First-principles data

Formula & Symmetry & Case & Theory & Average nearest-neighbour interatomic distance [Å] & Extent of the slab's atomic coordinates along the surface normal [Å] & Smallest interatomic separation [Å] \\
\hline
Sc4Ir2Si & R-3m & (11-20) surface, 11.3 Å film & r2SCAN & 2.687 & 9.155 & 2.543 \\
SnAg$_{3}$(0001) surface & P6$_{3}$/mmc & film 9.5 angstroms in thickness & r2SCAN & 2.926 & 7.279 & 2.911 \\